Computed values

cubic Cu3Ga [#221] / r2SCAN / magnetic moment per atom: 0.00 μB/atom
monoclinic RbHf6(CN2)2F21 [#12] / r2SCANh / calculated band-gap energy: 4.72 eV
Ba3Ni2 [P-6m2] / r2SCAN / compression modulus: 16 GPa
LuAu3O6 [C2/m] / HSE06 / calculated band-gap energy: 2.68 eV
CaCo5O10 [C2/c] / r2SCAN+U / formation energy per atom: -1.31 eV/atom
α-mercury sulfide [#152], temperature: 600, bands: hse06, carriers: electrons, doping: 19 / AMSET without the carriers' screening of phonons (r2SCAN's bands fitted to HSE06's, with spin-orbit coupling) / n-type Seebeck coefficient S (10¹⁹ cm⁻³, 600 K, AMSET): -329 μV K⁻¹ / n-type PF_max at 600 K calculated with AMSET: 5.6 μW/(cm K²) / peak n-type thermoelectric power factor S²σ at 600 K along the most favorable axis, from AMSET: 7.4 μW/(cm K²) / n-type power factor anisotropy at 600 K (AMSET, best-axis peak over worst-axis value at the same doping): 1.6 / peak dimensionless figure of merit for electron carriers at 600 K with an assumed phonon thermal conductivity κph: 0.23
Cu3TaTe4 [P-43m], temperature: 300 / Boltzmann equation in PET-MAD, on a structure that the potential relaxed and DFT didn't / wave-like tunneling fraction of κL at room temperature from the Boltzmann transport equation with a machine learning potential: 1.00 % / 4ph share of the total scattering rate of heat-carrying phonons at room temperature (phonon BTE with an ML potential): 16.0 % / MFP below which phonons contribute 50% of κ_lat at room temperature (ML potential, BTE): 118.6 nm / MLIP lattice thermal conductivity in the a direction at room temperature from the phonon BTE: 5.83 W m-1 K-1 / κph,b (300 K, MLIP + BTE): 5.83 W m-1 K-1 / c-axis phonon thermal conductivity κph at room temperature (Boltzmann transport equation, MLFF): 5.83 W m-1 K-1
MgSb2Te4 [R-3m] / r2SCAN+rVV10 / magnetic moment per atom: 0.00 μB/atom
monoclinic MnCrSe2(100) surface [#12] / r2SCAN / specific surface energy: 0.37 J/m2
ScAsS3 [Cmc21] / rev-vdW-DF2 / magnetic moment per atom: 0.00 μB/atom
tetragonal Y3Sb2Te3 [#139], non-spin-polarized / r2SCAN+rVV10 / crystal density: 6.20 g/cm^3 / atomisation energy per atom: 4.67 eV/atom / N(EF): 0.15 per eV per atom
rhombohedral NaLiAg6Ni2Pd2O12 [#146], temperature: 300 / r2SCAN+U / r2SCAN+U Boltzmann-transport lattice thermal conductivity κl along the highest-κ direction at room temperature: 14.33 W m-1 K-1 / directionally averaged isotopically pure lattice thermal conductivity κ_lat at room temperature from the Boltzmann transport equation with r²SCAN+U: 12.21 W m-1 K-1 / four-phonon contribution to the total scattering rate of heat-carrying phonons at room temperature (BTE, r2SCAN+U): 19.3 % / thermal-conductivity-weighted median phonon mean free path Λ50 at room temperature (Boltzmann transport, r2SCAN with Hubbard U): 49.8 nm / r2SCAN+U phonon thermal conductivity in the a direction at room temperature from Boltzmann transport theory: 10.64 W m-1 K-1 / r2SCAN+U phonon thermal conductivity in the b direction at room temperature from the Boltzmann transport equation: 10.64 W m-1 K-1